Simulation summary

Task: estimate the hybrid DFT (HSE06) result for Ba3LaSb3 (space group R3c) (wavelength: 365).
Answer: n(365 nm, HSE06) 2.94 and double refraction at 365 nm calculated from HSE06 hybrid-functional bands 0.178